Computed values

| compound | symmetry | case | theory | remark | result |
|---|---|---|---|---|---|
| the reaction CH3NC(CH3)NC* + O* → CH2NC(CH3)NC* + OH* on Ru(0001) | - | - | r²SCAN+rVV10//rev-vdW-DF2 | the same calculation in rev-vdW-DF2 missed its lab check | activation barrier from reactants adsorbed at infinite separation 1.42 eV |
| gaseous TeHCl | - | name: chlorohydridotellurium | ωB97X-D3(BJ) | - | zero-point vibrational energy 0.204 eV |
| amorphous InGaZnO4 generated with a cooling rate of 3 K/ps | - | Zn atom (bonded to 4 O; 2.47 Å from the defect) at interstitial H (charge -1; as a hydroxyl; nearest metals Ga at 2.4 Å, Zn at 2.5 Å, Ga at 2.5 Å, Zn at 2.7 Å and Zn at 2.8 Å) | DFT-r2SCAN | not checked against measurements; a learned potential made the glass; it may ionize in a larger cell; metals trap two of the electrons, and in HSE06 such forms are almost never as stable as charge +1; includes a lasting rearrangement of the glass; without the cell's charged background, about 0.2 eV higher per unit of positive charge; with the core hole its sign may differ | initial-state Zn 1s core-level shift (CLS) from the mean Zn binding energy in the defect-free film -0.19 eV; Zn 1s binding energy shift in the initial-state approximation, relative to the same atom without the defect -0.38 eV |
| dissociation of adsorbed CpH into adsorbed Cp and H on Al/Co-terminated CoAl(110) | - | - | harmonic transition-state theory on RPBE//rev-vdW-DF2 | - | lg(k_fwd/s⁻¹) at 200 °C 6.5; lg(k_fwd/s⁻¹) at 300 °C 7.8; lg(k_fwd/s⁻¹) at 400 °C 8.7; log10 kb (s⁻¹ per site, unit coverages) at 300 °C 6.1; log10 of the reaction probability per gas-surface collision at 300 °C -4.7 |
| amorphous In-Ga-Zn oxide (In:Ga:Zn = 2:2:1) | - | O atom (bonded to 3 In and 1 Zn; 2.64 Å from the defect) at interstitial H (charge -1; as H on metal; nearest metals Zn at 1.6 Å, In at 2.1 Å, Ga at 2.7 Å, In at 2.8 Å and In at 3.3 Å) | LAK on r²SCAN geometries | such values missed their lab check; a learned potential made the glass; usually not the lowest form at this charge; includes a lasting rearrangement of the glass | C_Q (e²qQ/h) of ¹⁷O -2.33 MHz |
| In at the coincidence interface of Mo(110) with Al-terminated α-Al2O3(0001) | - | one solute atom per 0.77 nm², matched at 11:4 surface cells, rotated by 7.1°, Al2O3 strained by 2.4% and -3.9% | RPBE | not checked against measurements; an idealized interface, with no sites tried inside the Al2O3; the cell's two interfaces act on each other across the thin layer | E_seg at the most favorable segregation site, relative to a substitutional site in bulk Mo (negative if bound) -1.10 eV |
| WSi2 | I4/mmm | freestanding 0.44-nm-diameter nanowire oriented along the [001] direction, modeled as a periodic W3Si6 cell of 9 atoms | DFT-r2SCAN | partly reconstructed from the ideal cut; magnetic here, unlike the bulk, perhaps spuriously; another spin state competes | largest atomic moment, m_max 0.57 μB; minimum local magnetic moment (negative if antiparallel to the largest) -0.02 μB; net total of the atom-resolved magnetic moments (9-atom cell) 0.92 μB |
| polar orthorhombic HfO2 with Sn substituting for 6.25% of the cations | - | film orientation (111), biaxial strain +2%, alloy model: one Hf30Sn2O64 SQS, domain state: single, tensor axes: 1 = long axis, 3 = P direction from the fluorite reference | DFT-r2SCAN | not checked against measurements | effective piezoelectric coefficient d33,f of a clamped film along the film normal -2.45 pm/V |
| monoclinic (P21/c) HfO2 with Sc on 6.25% of the cation sites, compensating vacancies on 1.56% of the O sites and uncompensated vacancies on 1.56% of the O sites | - | stress-free, one quasi-random Hf30Sc2O62 cell | DFT (LDA) | not checked against measurements | relative energy (polar Pca2_1 phase = 0) -43.3 meV per formula unit |
| HfCl4 adsorbed on Ir(111), with a quarter layer of O in fcc hollows (2×2) | - | coverage 0.98 per nm², intact | vdW-DF2 | not checked against measurements | energy of adsorption, negative when adsorption is favorable -1.27 eV |
| second transition state in the aqueous cleavage of the Si-Ge bond of Si(GeH3)(OH)2-GeH3 (a cluster model of SiGe) by HF with HCl | - | 3 further explicit waters, etchant at 1 mol/L, its parts already together, associative path; at this point: Si-Ge breaks | ωB97M-V/SMD//B3LYP-D4 | - | Wiberg bond index (WBI) for the Si-Ge bond to the departing group 0.19; IAO atomic charge at the Si centre 1.52 e; leaving Ge atom charge (IAO) -0.36 e |
| gas-phase dissociative electron attachment e⁻ + Fe(CO)4(SMe2) → Fe(CO)3(SMe2)⁻ + CO | - | - | ωB97M-V//ωB97X-D3(BJ) | not checked against measurements; the double hybrid and the other functionals disagree | Eth (thermochemical, 0 K) 0.11 eV |
| clean monoclinic ZrO2(-111) | - | ordered monolayer of the thiol C18H38S (R-SH → RS* + H*, R = octadecyl, H* on a surface anion) | BEEF-vdW on rev-vdW-DF2 geometries | not checked against measurements; a small difference, which magnifies errors; at one density or more, protons moved, so the layer isn't quite the equation's product | ΔE per added molecule (2.25 → 4.51 molecules/nm², ΔE < 0 favorable) -1.0 eV |
| MoOI4(ads) → MoI4(ads) + O(ads) on Si-terminated Mo3Si(110) | - | - | RPBE//rev-vdW-DF2 | this method puts whole depositions too far uphill | ΔEr (each adsorbed species calculated separately) -0.32 eV |
| BaPd2Bi2 | P21/m | r2SCAN structure, axes b < a < c | r²SCAN + spin-orbit coupling + Boltzmann transport with a constant mean free path | not checked against measurements; without dispersion, so weakly bound layers or chains may lie too far apart | orbital MR (B ⊥ I, Bλ = 100 T nm, three-axis average) 2.3 %; orbital MR (B ⊥ I, Bλ = 1000 T nm, three-axis average) 51 %; orbital contribution to the longitudinal magnetoresistance at Bλ = 100 T nm, averaged over x, y and z 1.0 %; orbital contribution to the longitudinal magnetoresistance at Bλ = 1000 T nm, averaged over x, y and z 15 % |
| Sn(CH3)Cl3···Al(CH3)2Cl product complex formed by gas-phase ligand exchange between SnCl4 and Al(CH3)3 | - | singlet state | PW6B95-D3(BJ)//ωB97X-D3(BJ) | not checked against measurements | ΔH(298 K) relative to separated reactants -158.8 kJ/mol |